Simulation summary

Zr2MoSi6 in C222, #21, neutral Zr vacancy, 36-atom cell, from the pure elements; GGA-PBEsol; formation energy 4.22 eV
Y5Ga3 in C2/m, neutral Y vacancy (site 4 of 4), 32-atom cell, Y-rich; MACE-MPA-0 (machine-learned potential); formation energy 2.24 eV
MgTaPd6 in P4/mmm, #123, neutral Ta vacancy, 32-atom cell, from the pure elements; PET-OMat-S (machine-learned potential); formation energy 3.61 eV
ordered CdS0.75Se0.125Te0.125 in R3m, #160, neutral Cd vacancy (site 7 of 8), 48-atom cell, from the pure elements; GGA-PBEsol; formation energy 3.60 eV
Mg3AuZn8 in Cm, #8, neutral Au antisite on the Zn site (site 3 of 4), 36-atom cell, from the pure elements; r²SCAN; formation energy -0.79 eV
BaPbZr2O6 in Cm, #8, neutral O vacancy (site 3 of 4), 30-atom cell, from the pure elements; HSE (remark: doubtful: it includes the strain energy of another functional's geometry); formation energy 5.06 eV
Sc7NiBr12 in R-3, #148, neutral Sc vacancy (next to 6 Br), 40-atom cell, from the pure elements; PET-OMat-S (machine-learned potential); formation energy 0.65 eV
IrCoGa2 in Fm-3m, neutral H interstitial, 32-atom cell, from the pure elements; GGA-PBEsol; formation energy 0.99 eV
PtSeTe in P-3m1, #164, neutral Se vacancy, 24-atom cell, from the pure elements; PET-OMAD-S (machine-learned potential) (remark: doubtful: it includes the strain energy of another functional's geometry); formation energy 1.82 eV
Y6As3TeS2 in C2/m, neutral As vacancy (site 1 of 2), 36-atom cell, from the pure elements; PET-MAD-S 1.6 (machine-learned potential); formation energy 3.68 eV
ZrP2O6F2, neutral F vacancy in a sheet, 33-atom cell, from the pure elements; GGA-PBEsol; formation energy 5.28 eV
CuRhF6 in R-3, #148, neutral interstitial H atom, 32-atom cell, from the pure elements; AM05; formation energy -1.33 eV
LiH3NI in P2_1, #4, neutral interstitial Ar atom, 48-atom cell, from the pure elements; PET-OMat-S (machine-learned potential) (remark: doubtful: it includes the strain energy of another functional's geometry); formation energy 1.15 eV
NiTeS, neutral Ni vacancy in a sheet, 36-atom cell, from the pure elements; PET-OMat-S (machine-learned potential); formation energy 1.03 eV
Ga5Al3Sb8 in Cm, neutral Sb vacancy (site 7 of 8), 48-atom cell, from the pure elements; r²SCAN+D4 (remark: doubtful: it includes the strain energy of another functional's geometry); formation energy 3.46 eV
FeZn2Al6 in P-62m, #189, neutral Zn vacancy, 27-atom cell, from the pure elements; LAK (remark: doubtful: it includes the strain energy of another functional's geometry); formation energy 1.03 eV
Ca2GeP2 in Cmc2_1, #36, neutral P self-interstitial, 30-atom cell, from the pure elements; N12 (remark: doubtful: it includes the strain energy of another functional's geometry); formation energy 0.77 eV
Mg3ZnSn2O8 in Imm2, neutral O vacancy (next to 2 Mg, 1 Sn and 1 Zn), 28-atom cell, from the pure elements; r²SCAN; formation energy 4.86 eV
Ca2HfPt7P3 in I-4m2, #119, neutral P antisite on the Pt site (site 1 of 4), 26-atom cell, from the pure elements; GGA-PBEsol; formation energy 2.10 eV
Zr6PdTe2 in P31m, #157, neutral Zr vacancy (12-fold site), 27-atom cell, from the pure elements; r²SCAN; formation energy 2.11 eV
Rh3Pt5 in C2, #5, neutral Rh vacancy (next to 8 Pt and 4 Rh), 32-atom cell, Rh-rich; PET-OMat-S (machine-learned potential); formation energy 0.98 eV
Ba2ScRuO6 in Fm-3m, #225, neutral Ba self-interstitial, 30-atom cell, from the pure elements; r²SCAN (remark: not the ground state); formation energy 7.88 eV
Ba3Zn4Ga2 in C2/m, #12, neutral Ga antisite on the Zn site (next to 2 Ga and 1 Zn), 27-atom cell, from the pure elements; r²SCAN+SOC (remark: doubtful: it includes the strain energy of another functional's geometry); formation energy -0.60 eV
Ir5RhAl6 in Cmmm, #65, neutral Rh antisite on the Ir site (site 2 of 3), 36-atom cell, from the pure elements; r²SCAN; formation energy -0.27 eV